1. gas-phase reaction Ga(SiH3)Cl2 → Ga(SiH3)Cl + Cl: a collision-limit estimate on CCSD(T)//PBE0-D3(BJ) (remark: not checked against measurements) maximum possible log10 k∞ at 200 °C, k∞ in s⁻¹ -29.2, maximum possible log10 k∞ at 300 °C, k∞ in s⁻¹ -21.2, maximum possible log10 k∞ at 400 °C, k∞ in s⁻¹ -15.6
2. the gas-phase reaction [AlH2(OMe)]2 → 2 AlH2(OMe): a collision-limit estimate on ωB97M-V//PBE0-D3(BJ) (remark: not checked against measurements) maximum possible log10 k∞ at 200 °C, k∞ in s⁻¹ -7.1, maximum possible log10 k∞ at 300 °C, k∞ in s⁻¹ -2.4, maximum possible log10 k∞ at 400 °C, k∞ in s⁻¹ 0.9
3. the gas-phase reaction W(C2H4)(CO)5 → W(C2H4)(CO)4 + CO: a collision-limit estimate on r2SCAN-D4//PBE0-D3(BJ) (remark: not checked against measurements) maximum possible log10 k∞ at 200 °C, k∞ in s⁻¹ -0.3, maximum possible log10 k∞ at 300 °C, k∞ in s⁻¹ 2.9, maximum possible log10 k∞ at 400 °C, k∞ in s⁻¹ 5.2
4. gas-phase reaction TiPh(NMe2)3 → Ti(NMe2)3 + Ph: a collision-limit estimate on r2SCAN-D4//PBE0-D3(BJ) (remark: not checked against measurements) maximum possible log10 k∞ at 200 °C, k∞ in s⁻¹ -14.8, maximum possible log10 k∞ at 300 °C, k∞ in s⁻¹ -8.8, maximum possible log10 k∞ at 400 °C, k∞ in s⁻¹ -4.6
5. gas-phase reaction Si(OH)(OtBu)3 → Si(OH)(OtBu)2 + OtBu: a collision-limit estimate on ωB97M-V//PBE0-D3(BJ) (remark: not checked against measurements) maximum possible log10 k∞ at 200 °C, k∞ in s⁻¹ -37.9, maximum possible log10 k∞ at 300 °C, k∞ in s⁻¹ -27.5, maximum possible log10 k∞ at 400 °C, k∞ in s⁻¹ -20.3
6. the gas-phase reaction GeMe3(SiMe3) → GeMe3 + SiMe3: a collision-limit estimate on r2SCAN-D4//PBE0-D3(BJ) (remark: not checked against measurements) maximum possible log10 k∞ at 200 °C, k∞ in s⁻¹ -12.8, maximum possible log10 k∞ at 300 °C, k∞ in s⁻¹ -7.2, maximum possible log10 k∞ at 400 °C, k∞ in s⁻¹ -3.3
7. gas-phase reaction MnCp(CO)2(PMe3) → MnCp(CO)(PMe3) + CO: a collision-limit estimate on ωB97M-V//PBE0-D3(BJ) (remark: not checked against measurements; unsure, as CCSD(T) disagrees) maximum possible log10 k∞ at 200 °C, k∞ in s⁻¹ 0.4, maximum possible log10 k∞ at 300 °C, k∞ in s⁻¹ 3.8, maximum possible log10 k∞ at 400 °C, k∞ in s⁻¹ 6.1
8. the gas-phase reaction MgCp(SMe) → MgCp + SMe: a collision-limit estimate on ωB97M-V//PBE0-D3(BJ) (remark: not checked against measurements) maximum possible log10 k∞ at 200 °C, k∞ in s⁻¹ -18.7, maximum possible log10 k∞ at 300 °C, k∞ in s⁻¹ -12.4, maximum possible log10 k∞ at 400 °C, k∞ in s⁻¹ -8.0
9. the gas-phase reaction BEt → B + Et: a collision-limit estimate on ωB97M-V//PBE0-D3(BJ) (remark: not checked against measurements) maximum possible log10 k∞ at 200 °C, k∞ in s⁻¹ -24.2, maximum possible log10 k∞ at 300 °C, k∞ in s⁻¹ -17.0, maximum possible log10 k∞ at 400 °C, k∞ in s⁻¹ -11.9
10. gas-phase reaction Zr(CH2Ph)Cl3 → ZrCl3 + CH2Ph: a collision-limit estimate on ωB97M(2)//PBE0-D3(BJ) (remark: not checked against measurements) maximum possible log10 k∞ at 200 °C, k∞ in s⁻¹ -10.5, maximum possible log10 k∞ at 300 °C, k∞ in s⁻¹ -5.4, maximum possible log10 k∞ at 400 °C, k∞ in s⁻¹ -1.7
11. gas-phase reaction [BaCl2]2 → 2 BaCl2: a collision-limit estimate on PBE0-D3(BJ) (remark: not checked against measurements) maximum possible log10 k∞ at 200 °C, k∞ in s⁻¹ -5.6, maximum possible log10 k∞ at 300 °C, k∞ in s⁻¹ -1.3, maximum possible log10 k∞ at 400 °C, k∞ in s⁻¹ 1.6
12. gas-phase reaction SnCl3(OPh) → SnCl3 + OPh: a collision-limit estimate on ωB97M(2)//PBE0-D3(BJ) (remark: not checked against measurements) maximum possible log10 k∞ at 200 °C, k∞ in s⁻¹ -7.8, maximum possible log10 k∞ at 300 °C, k∞ in s⁻¹ -3.1, maximum possible log10 k∞ at 400 °C, k∞ in s⁻¹ 0.2
13. gas-phase reaction GaCl2(OH) → GaCl(OH) + Cl: a collision-limit estimate on ωB97M-V//PBE0-D3(BJ) (remark: not checked against measurements) maximum possible log10 k∞ at 200 °C, k∞ in s⁻¹ -28.1, maximum possible log10 k∞ at 300 °C, k∞ in s⁻¹ -20.3, maximum possible log10 k∞ at 400 °C, k∞ in s⁻¹ -14.8
14. gas-phase reaction Sn(iPr-amd)2 → Sn(iPr-amd) + iPr-amd, iPr-amd: N,N'-diisopropylacetamidinato: a collision-limit estimate on r2SCAN-D4//PBE0-D3(BJ) (remark: not checked against measurements) maximum possible log10 k∞ at 200 °C, k∞ in s⁻¹ -8.5, maximum possible log10 k∞ at 300 °C, k∞ in s⁻¹ -3.1, maximum possible log10 k∞ at 400 °C, k∞ in s⁻¹ 0.7
15. gas-phase reaction InMe2Br → InMe2 + Br: a collision-limit estimate on PBE0-D3(BJ) (remark: not checked against measurements) maximum possible log10 k∞ at 200 °C, k∞ in s⁻¹ -23.6, maximum possible log10 k∞ at 300 °C, k∞ in s⁻¹ -16.6, maximum possible log10 k∞ at 400 °C, k∞ in s⁻¹ -11.6
16. gas-phase reaction Si(SiH3)(OMe)3 → Si(OMe)3 + SiH3: a collision-limit estimate on CCSD(T)//PBE0-D3(BJ) (remark: not checked against measurements) maximum possible log10 k∞ at 200 °C, k∞ in s⁻¹ -18.7, maximum possible log10 k∞ at 300 °C, k∞ in s⁻¹ -12.3, maximum possible log10 k∞ at 400 °C, k∞ in s⁻¹ -7.8